Calculated properties

| Crystal | Case | Theory | Remark | E_upright/heaped − E_flat [eV] |
|---|---|---|---|---|
| Sb_5 cluster adsorbed on Rh(111) | unreacted with the surface | r2SCAN+rVV10 | this method missed its lab check; the program warned about an electronic state; the slab's magnetism may be an artefact | 3.24 |
| a 5-atom Al cluster on monolayer 1T-SnS2 | unreacted with the surface | PBEsol | the same calculation in r2SCAN+rVV10 missed its lab check; a larger cell may hold a lower, longer shape; rests on an intact structure that is metastable against reacting with the surface | -0.18 |
| 6-atom Al cluster on the hydroxylated m-HfO₂ (1̄11) surface, with terminal and bridging OH coverages of 2.3 and 2.3 nm⁻² | unreacted with the surface | r2SCAN+rVV10 | this method missed its lab check; rests on an intact structure that is metastable against reacting with the surface; the flat form isn't level | -0.65 |
| supported In_5 cluster on 1L HfS₂ (1T polytype) | unreacted with the surface | r2SCAN+rVV10 | this method missed its lab check; a larger cell may hold a lower, longer shape | 0.54 |
| Mg_2/H:Si(100)-(2×1), each dimer atom singly H-capped | unreacted with the surface | r2SCAN+rVV10 | this method missed its lab check | 0.17 |
| a 2-atom Rh cluster on bare IrO2(110) | unreacted with the surface | PBEsol | the same calculation in r2SCAN+rVV10 missed its lab check; may include a change of the surface itself; the thin slab distorts | 3.61 |
| 5-atom In cluster on bare C54 TiSi₂, (001) face | unreacted with the surface | RPBE | the same calculation in r2SCAN+rVV10 missed its lab check; the thin slab distorts; the surface is metastable, as it has a lower form | 0.27 |
| 2-atom palladium cluster supported on β-Si₃N₄(101̄0) bearing 4.5 NH₂ and 4.5 NH per square nanometre | unreacted with the surface | r2SCAN+rVV10 | this method missed its lab check | 0.41 |
| 6-atom gold cluster adsorbed on the α-cristobalite SiO₂(101) surface bearing 2.4 trimethylsiloxy and 2.4 OH groups per nm² | unreacted with the surface | r2SCAN+rVV10 | this method missed its lab check; may include a change of the surface itself; an atom lies within the surface; the flat form may be barely stable, or a saddle; the flat form isn't level | -0.40 |
| Mg_2 cluster on TiN(111) with NH at 100% of the next-layer N sites | unreacted with the surface | RPBE | the same calculation in r2SCAN+rVV10 missed its lab check; an idealized termination | 0.58 |